Simulation summary

Crystal; Space group; Case; Method; Remark; Result
Ba₃W₂O₉; #166; Sr atom occupying a Ba lattice site (Sr_Ba) (site 1 of 2), 1 out of 12; DFT (PBEsol); -; substitution energy E_sub 0.00 eV
WSTe; -; neutral W vacancy (12-fold site) in a sheet, 36-atom cell; vdW-DF-cx; -; IP 4.79 eV
Ti5W; Cmmm; -; DFT (r2SCAN); -; electronic DOS in a window of about ±0.4 eV centered on the Fermi energy 1.321 states/eV per atom
MgTi₅N₆(010) surface; #12; 13.4 Å thick film; DFT (r2SCAN); -; "average nearest-neighbor distance 2.057 Å; film thickness measured between the outermost atomic centers 11.95 Å; minimum distance between any two atoms 1.973 Å"
La3Ag4Sn2Ge2; C2/m; (110) surface, 19.4 Å film; HSEsol; -; electronic DOS in a window of about ±0.2 eV centered on the Fermi energy 0.337 states/eV per atom
Pd₂CuAl(100) surface; #139; 12.0 Å thick film; vdW-DF2; doubtful; electronic DOS in a window of about ±0.2 eV centered on the Fermi energy 0.312 states/eV per atom
Na₄Lu₄Se₅S₃; #8; -; PET-OMAD-S (machine-learned potential); -; ΔEf -1.59 eV per atom
TiMo₃S₈; #25; neutral O interstitial (Oᵢ), 24-atom supercell, referenced to the pure elements; DFT (LDA); doubtful: it includes the strain energy of another functional's geometry; E_form -0.95 eV